DFT results

* bare NiSi(010), in the setting Pnma, whose b is the shortest axis, Si atom (bonded to 2 H and 2 N, and to 2 Ni of the surface) of intact adsorbed SiH2(NMe2)2, coverage 0.89 per nm²: r²SCAN ΔSCF on r²SCAN+rVV10 geometries (remark: its lab check passed, but had no case like this; the thin slab distorts; the surface is metastable, as it has a lower form) core-level Si 2p3/2 binding energy (from the Fermi level, calibrated to one measured line) 101.13 eV, core-level Si 2p3/2 binding-energy shift (relative to the substrate's own line) 1.57 eV, initial-state part of the Si 2p3/2 shift (relative to the substrate's own line) 0.81 eV, final-state (screening) part of the Si 2p3/2 shift (relative to the substrate's own line) 0.76 eV
* non-crystalline SiO2 carrying 4.1 OH per nm² of surface, Si atom (in SiH; bonded to H, and to 3 O of the surface) of the adsorbed product of the step O-H* + (O)2SiHCl* → (O)3SiH* + HCl (earlier: SiHCl3 binds at O-H and loses Cl as HCl, then the grafted group loses Cl as HCl to another O-H), coverage = 0.69/nm2: r²SCAN ΔSCF on r²SCAN+rVV10 geometries (remark: its lab check passed, but had no case like this; one small patch, and a learned potential made the glass; the surface is metastable, as it has a lower form; the product may have lower forms) core-level Si 2p3/2 binding energy (from the vacuum level of the adsorbate-free surface, calibrated to one measured line) 108.73 eV, core-level Si 2p3/2 binding-energy shift (relative to the substrate's own line) -0.13 eV, initial-state part of the Si 2p3/2 shift (relative to the substrate's own line) -0.30 eV, final-state (screening) part of the Si 2p3/2 shift (relative to the substrate's own line) 0.17 eV
* Si(100)-(2×1), with one Cl on each dimer atom, surface Si atom (bonded to 3 Si, and to F of the adsorbate; 3.2 Å below the adsorbate-free surface's top heavy atom) beside reacted NF3 (split into N (on Si) and 3 × F (on Si)), coverage 0.85 per nm²: r²SCAN ΔSCF on r²SCAN+rVV10 geometries (remark: other products may be lower) core-level Si 2p3/2 binding energy (from the vacuum level of the adsorbate-free surface, calibrated to one measured line) 106.11 eV, core-level Si 2p3/2 binding-energy shift (relative to the substrate's own line) 1.19 eV, initial-state part of the Si 2p3/2 shift (relative to the substrate's own line) 0.86 eV, final-state (screening) part of the Si 2p3/2 shift (relative to the substrate's own line) 0.33 eV
* a-Si3N4 surface at coverages of 4.3 nm⁻² for NH2 and 4.3 nm⁻² for NH, surface Si atom (bonded to 3 N, and to F of the adsorbate; 1.3 Å below the adsorbate-free surface's top heavy atom) beside reacted MoF6 (split into F5Mo (on N) and F (on Si)), coverage = 0.86/nm2: r²SCAN ΔSCF on r²SCAN+rVV10 geometries (remark: its lab check passed, but had no case like this; one small patch, and a learned potential made the glass; the surface is metastable, as it has a lower form; other products may be lower) core-level Si 2p3/2 binding energy (from the vacuum level of the adsorbate-free surface, calibrated to one measured line) 106.20 eV, core-level Si 2p3/2 binding-energy shift (relative to the substrate's own line) 0.97 eV, initial-state part of the Si 2p3/2 shift (relative to the substrate's own line) 0.60 eV, final-state (screening) part of the Si 2p3/2 shift (relative to the substrate's own line) 0.37 eV
* bare CoSi2(111), ending in a Si-Co-Si trilayer, surface Si atom (bonded to 3 Co, and to Cl and Mo of the adsorbate; 0.3 Å above the adsorbate-free surface's top heavy atom) beside reacted MoCl5 (split into Cl3Mo (on Co and Si), Cl (on Co and Si) and Cl (on Si)), coverage 0.91 per nm²: PBEsol ΔSCF on r²SCAN+rVV10 geometries (remark: its lab check passed, but had no case like this; other products may be lower) core-level Si 2p3/2 binding energy (from the Fermi level, calibrated to one measured line) 99.67 eV, core-level Si 2p3/2 binding-energy shift (relative to the substrate's own line) 0.09 eV